Formula & Space group & System & Functional & Remark & Result & observed \\
\hline
ordered Sn0.5Ge0.5 & Imm2 & - & SOGGA & - & volume 28 Å³/atom & - \\
CaCuBiTe3 & P21/m & - & r2SCAN & without LO-TO splitting & highest zone-center phonon 168 cm-1 & - \\
KAgSe & P4/nmm & - & PBEsol & - & calculated band gap 0.4 eV & - \\
ZnGa2Se2 & R-3m & - & r2SCAN & - & volume 27 Å³/atom & - \\
Cd3Zn2Se2Te3 & R3m & -1.5% biaxial strain in the (0001) plane & Stillinger-Weber (force field) & - & lowest optical phonon at the zone centre (negative if imaginary) 34.47 cm⁻¹ & - \\
Tl2H2I3Br & Fmm2 & -0.5% biaxial strain in the (001) plane & PBEsol & without LO-TO splitting & highest zone-center phonon 1122 cm-1 & - \\
WO3 & Pbcm & - & r2SCAN & - & formation energy -2.3 eV/atom & WO3 (monoclinic, P21/c): formation enthalpy = -842.7 kJ/mol (298 K) \\
NbRuBi & F-43m & - & PET-OMat-S+D3(BJ) (machine-learned potential) & - & bulk modulus 159 GPa & - \\
Co3Ni5 & P2/m & - & mBEEF & doubtful: it includes the strain energy of another functional's geometry & formation energy 0.0 eV/atom & - \\
MoCo & Pmma & - & LDA & - & density of states within about 0.2 eV of the Fermi level 0.892 states/eV per atom; mean Fermi velocity 3.911 10⁵ m/s & - \\
Hf3Te2SH3Br3 & Cm & - & r²SCAN+D3(BJ) & - & volume 20 Å³/atom & - \\
Cu2HgGeSe2Te2 & Fmm2 & - & r2SCAN & - & volume 26 Å³/atom & - \\
Si5C3Ge2 & I-4m2 & -1.6% biaxial strain in the (001) plane & PBEsol & - & lowest optical phonon at the zone centre (negative if imaginary) 59.75 cm⁻¹ & - \\
SrLaNO & R3m & - & HSE06 & - & calculated band gap 2.7 eV & - \\
ordered Zn0.5Cd0.5Br2 & P2221 & - & optB88-vdW & - & volume 31 Å³/atom & - \\
Rb2Li2PtO4 & C2/m & - & r2SCAN & - & calculated band gap 1.5 eV & - \\
Rb2NaHgF6 & Fm-3m & - & PET-MAD-S 1.6 (machine-learned potential) & - & bulk modulus 42 GPa & - \\
Al5Bi2AsSb2 & R3m & - & r2SCAN & without LO-TO splitting & highest zone-center phonon 353 cm-1 & - \\
MnMo4 & R-3m & - & PBEsol+SOC & not the ground state & density of states within about 0.2 eV of the Fermi level 1.042 states/eV per atom; largest spin moment on one atom 2.346 μB; largest orbital moment on one atom, in size 0.037 μB & - \\
TiAg2 & P6/mmm & - & PET-OMAD-S (machine-learned potential) & without LO-TO splitting & highest zone-center phonon 199 cm-1 & - \\
ordered BeZn2SeTe1.5S0.5 & Cm & - & r2SCAN & - & formation energy -0.7 eV/atom & - \\
Ta5V & P4/mmm & - & HSE06 & - & calculated band gap 0.0 eV & - \\
TlIrTe2 & P-3m1 & - & LDA (VWN) & - & density of states within about 0.2 eV of the Fermi level 0.306 states/eV per atom; mean Fermi velocity 4.301 10⁵ m/s & - \\
TaIr2Cu & I4/mmm & +1.6% biaxial strain in the (001) plane, other dimensions held & HSE06 & - & density of states within about 0.2 eV of the Fermi level 0.308 states/eV per atom; mean Fermi velocity 8.114 10⁵ m/s; energy relative to the unstrained cell 12.79 meV/atom; mean in-plane stress, positive in tension 8.546 GPa & - \\
Sr2IrGe & Amm2 & - & rSCAN & doubtful: it includes the strain energy of another functional's geometry & formation energy -0.5 eV/atom & - \\
In4C2SSe & I-4 & - & HSE06 & - & volume 21 Å³/atom & - \\
CaClI & C2/m & - & HSE06+D3 & without LO-TO splitting & highest zone-center phonon 239 cm-1 & - \\
CaAg2Ge2 & I4/mmm & +1% uniaxial strain along [110] & PET-MAD-S 1.6 (machine-learned potential) & - & energy relative to the unstrained cell 0.379 meV/atom; uniaxial stress, positive in tension 0.587 GPa & - \\
As4Se5 & P21/m & at 1.5 GPa & HSE06+D3(BJ) & - & calculated band gap 1.4 eV & - \\
Fe9Al2Zn & P-3m1 & - & PBEsol+SOC & doubtful: it includes the strain energy of another functional's geometry & energy of mixing from Fe3Zn and Fe3Al in the Pm-3m structure -0.297 meV/atom & - \\
Hf3RuCd2 & P4/mmm & - & PBEsol & - & formation energy -0.2 eV/atom & - \\
ordered In0.75Ga0.25P0.25Sb0.75 & Pm & - & r²SCAN+D4 & doubtful: it includes the strain energy of another functional's geometry & formation energy -0.2 eV/atom & - \\